1. ordered Cs₀.₈K₀.₂H in R-3m: HSE06 hybrid DFT calculated bandgap energy 3.35 eV
2. CuHg2BS4 in I-4, Al substituting for Hg (site 1 of 2), 1 in 8: DFT (PBEsol) ΔE_sub -1.20 eV
3. Zn₄Au₃Rh₂ in P-3m1, (11-20) surface plane, 8.6 Å film: r2SCAN meta-GGA electron work function 4.77 eV
4. AgTi₃ in P4/nmm, (100) surface plane, 5.7 Å film: PET-OMAD-S (machine-learned potential) (remark: doubtful: the cells may differ in a second way, such as a distortion that only some of them made, so their differences needn't come from the stated change) surface formation energy 1.87 J/m²
5. V₃Zr₂Hf₃N₈ in R3m: r2SCAN meta-GGA (remark: doubtful: the cell's symmetry or starting geometry may have kept it from a lower structure) mean density of states in a window of roughly ±0.4 eV centred on EF 0.516 states/eV per atom
6. Ga19Pb2N9P12 in Cm, middle pair: HSE06 hybrid DFT calculated HOMO-LUMO energy gap ΔEHL 0.017 eV
7. BiRhS₂ in R-3m: DFT-LDA mean density of states in a window of roughly ±0.4 eV centred on EF 0.286 states/eV per atom
8. Pt₂MgSi₂ in C2/m, (010) surface plane, 3.4 Å film: EV93 mean density of states in a window of roughly ±0.2 eV centred on EF 0.586 states/eV per atom
9. WNbSi₂C₄ in P3m1: PET-OMat-S (machine-learned potential) E_f 0.13 eV per atom
10. Cr₂₃C₆ in Fm-3m, lithium-for-chromium substitution (12-fold site), 1 in 23: r2SCAN meta-GGA ΔE_sub -0.42 eV
11. YMg₂ in I4₁/amd, (001) surface plane, 13.8 Å film: mBEEF (remark: doubtful: it includes the strain energy of another functional's geometry) surface formation energy 0.84 J/m²
12. BiIrSb in P2₁/c: rev-vdW-DF2 (remark: doubtful: it includes the strain energy of another functional's geometry) E_f -0.08 eV per atom